Computed values

compound  space group  system  functional  result
CuSe (copper(II) selenide)  #129  2D sheet, 2 layers  r²SCAN+D3(BJ)  mean distance to the nearest neighbour 2.411 Å; height between the outermost atoms 8.540 Å; mean spacing of the layers 5.442 Å
CoC2N2S2  #12  2D sheet, 2 layers  rVV10  mean distance to the nearest neighbour 1.410 Å; height between the outermost atoms 8.761 Å; mean spacing of the layers 5.733 Å
Sc2S2Se  #119  (100) face, 5.7 Å film  LDA  mean distance to the nearest neighbour 2.410 Å; distance between the film's outermost nuclei 6.476 Å; shortest distance between two atoms 2.223 Å
Al2PAs  #160  (11-20) face, 6.0 Å film  PBE  mean distance to the nearest neighbour 2.394 Å; distance between the film's outermost nuclei 4.539 Å; shortest distance between two atoms 2.334 Å
beta-NaFeO2-type magnesium silicon nitride  -  (010) face, 6.5 Å film  PBEsol  mean distance to the nearest neighbour 1.774 Å; distance between the film's outermost nuclei 5.272 Å; shortest distance between two atoms 1.645 Å
gamma-TaNO  -  (001) face, 6.4 Å film  PBE  mean distance to the nearest neighbour 1.941 Å; distance between the film's outermost nuclei 4.733 Å; shortest distance between two atoms 1.882 Å
In2NAs  #156  (11-20) face, 7.7 Å film  PBEsol  mean distance to the nearest neighbour 2.234 Å; distance between the film's outermost nuclei 7.163 Å; shortest distance between two atoms 2.070 Å
CaMn2Ge2  #139  (100) face, 7.9 Å film  PBEsol  mean distance to the nearest neighbour 2.509 Å; distance between the film's outermost nuclei 6.118 Å; shortest distance between two atoms 2.367 Å